Calculations on Al4Ru2Ti3Sc3 in I4/mmm, No. 139 ([100], [001] shear strain component = +6.75%) with AM05 yield a mean density of states in a window of roughly ±0.4 eV centred on EF of 0.784 states/eV per atom.